Li6AsSb (space group P-6m2); WC; B0: 32 GPa
Pt3Fe2Mo (space group P4/mmm), -0.8% biaxial strain in the (001) plane; BLYP; magnetic moment: 1.07 μB/atom
TiPt2Se3Te3 (space group P31m); rev-vdW-DF2; electronic DOS in a window of about ±0.2 eV centered on the Fermi energy: 0.195 states/eV per atom
AlW6Nb (space group P4/mmm); WC; calculated Eg: 0.00 eV
C3F5AuClN (space group P2_1/m); LDA (remark: doubtful: it includes the strain energy of another functional's geometry); heat of formation: -1.00 eV atom⁻¹
InAl2PtSr3Ge2 (space group Amm2); r2SCAN; heat of formation: -0.68 eV atom⁻¹
Fe5Ni6Si (space group C2/m); PBEsol+DMFT; maximum long-time d-shell magnetic moment in the paramagnetic phase: 2.179 μB; largest instantaneous d-electron local moment: 2.553 μB
MnCo (space group P-3m1); HSE06 (remark: doubtful); V/N: 13.3 Å³/atom